Computed values

HSE06 on r2SCAN+rVV10 geometries run on 2L In2Te3 (α-In2Se3 type, fourfold sides outward, AbBcA BaCcB), sites labeled bottom to top, uppercase for anions and lowercase for cations (remark: not checked against measurements; a layer's own planes slip at some shifts, so it may keep its form only by symmetry) finished: computed band gap = 1.1 eV
r2SCAN molecular dynamics run on (110)-oriented GaAs with 8.9 × 10¹⁴ chlorine atoms/cm² added to its bare surface, recoil ejection of GaCl3 from the surface, GaCl3 launched as a whole with 0.6829 eV along the outward normal, its Ga having 1 bond to surface Cl and lying 1.78 Å below the outermost atom, 1.35 nm² surface cell, T = 0 K, single trajectory finished: greatest force pulling the GaCl3 back = 0.46 eV/Å, rise of the GaCl3 at the greatest force = 0.570 Å, angle of its flight from the normal (as the GaCl3 comes clear) = 28 degrees, kinetic energy of its lateral motion (as the GaCl3 comes clear) = 0.02 eV, kinetic energy of its rotation and vibration (as the GaCl3 comes clear) = 0.04 eV, kinetic energy of the slab (as the GaCl3 comes clear) = 0.04 eV
r2SCAN+rVV10 run on ScF3(100) at its fivefold site, ligand transfer F* + SiCl3(CH3) → Cl* + SiFCl2(CH3), which hands Cl to a top Sc atom (originally bonded to 5 F), surface area of 1.62 nm² per cell (remark: this method missed its lab check on barriers; the barrier may be largely the molecule's release from another site) finished: activation barrier (from the adsorbed state) = 0.30 eV, transition-state energy (relative to the separated reactants) = -0.51 eV, reverse barrier (from the adsorbed products) = 0.49 eV
r2SCAN+rVV10 run on one Hf atom on free-standing monolayer 1H-MoSe2 with a vacancy of one Mo and all its six Se neighbours (remark: not checked against measurements; the empty opening is metastable; a trap on the path costs more to leave; leaving the opening costs more) finished: barrier to pass through the sheet from where it lands = 0.15 eV
CCSD(T)//ωB97X-D3(BJ) run on gas-phase ion-pair formation e⁻ + SiCl3(OiPr) → SiCl3⁻ + OiPr⁺ (rearranged) + e⁻ (remark: not checked against measurements) finished: thermochemical threshold energy at 0 K = 7.98 eV
r2SCAN+rVV10 run on OH-terminated α-cristobalite SiO2(101) with 4.9 single Si-OH groups per nm², band of the bend of OH bonded to Si (mixed with the bend of OH bonded to B; one mode per cell) at the reacting site after the step B-O-H* + Hf(NMe2)4 → B-O-Hf(NMe2)3* + HNMe2 (earlier: BCl3 binds at O-H and loses Cl as HCl, then H2O replaces the grafted group's Cl with OH, releasing HCl (twice)), in-plane cell area of 1.6 nm² (remark: the product may have lower forms) finished: share of the named motion in the band = 50 %
transition-state theory on HSE06-D3(BJ)//r2SCAN+rVV10 run on adsorbate-free InAs(110), etch step CF3I(g) → CF3 (on 1 In) + I (on 1 As) (CF3I breaking its C-I bond), surface area of 1.57 nm² per cell (remark: not checked against measurements) finished: log10 of the rate of crossing the barrier in s⁻¹ (from the gas at 1 Torr, per free site, 250 °C) = -2.1, log10 of the rate of crossing the barrier in s⁻¹ (from the gas at 1 Torr, per free site, 600 °C) = -0.4, log10 of the rate constant of crossing the barrier in s⁻¹ (from the adsorbed state, 25 °C) = -4.9, log10 of the rate constant of crossing the barrier in s⁻¹ (from the adsorbed state, 250 °C) = 2.6, log10 of the rate constant of crossing the barrier in s⁻¹ (from the adsorbed state, 600 °C) = 6.6
r2SCAN ΔSCF on r2SCAN+rVV10 geometries run on bare Ta(110) surface, surface Ta atom (bonded to 10 Ta, and to Cl and W of the adsorbate; 0.1 Å above the adsorbate-free surface's top heavy atom) beside the adsorbed product of the step WCl4* → WCl3* + Cl* (earlier: WCl5 dissociates at its bond to Cl), adsorbed at a surface density of 0.81 × 10¹⁴ per cm² (remark: its lab check passed, but had no case like this; the product may have lower forms) finished: core-level Ta 4f7/2 binding energy (from the Fermi level, calibrated to one measured line) = 22.18 eV, core-level Ta 4f7/2 binding-energy shift (relative to the substrate's own line) = 0.61 eV, initial-state part of the Ta 4f7/2 shift (relative to the substrate's own line) = 0.65 eV, final-state (screening) part of the Ta 4f7/2 shift (relative to the substrate's own line) = -0.04 eV